Computed values

| Compound | Space group | Functional | Remark | Formation energy [eV/atom] |
|---|---|---|---|---|
| SnAu2BaS4 | No. 23 | r2SCAN | - | -0.90 |
| SrAg2Se2 | I4/mmm | HSE06 | - | -0.94 |
| Ti2TaC2N | No. 156 | PBEsol | - | -1.13 |
| Ca2SrBaO2Te2 | No. 156 | MACE-MPA-0 (machine-learned potential) | - | -2.10 |
| Ga3Pd2 | No. 164 | HSE06 | - | -0.68 |
| TlLiO | No. 166 | r2SCAN+rVV10 | - | -1.37 |
| CdPtW | No. 129 | rev-vdW-DF2 | doubtful: it includes the strain energy of another functional's geometry | -0.14 |
| CdAgLiSiSe3Te | No. 1 | MACE-MPA-0 (machine-learned potential) | - | -0.54 |